Na2Mg2SbAs [Pmma], (110) surface, 4.5 Å film
functional: LDA
remark: doubtful: it includes the strain energy of another functional's geometry
surface energy per unit area: 0.57 J/m^2

PbGeSSe [Pmn21, No. 31], (0 1 0) slab, t_film = 11.5 Å
functional: PBE
IP: 3.80 eV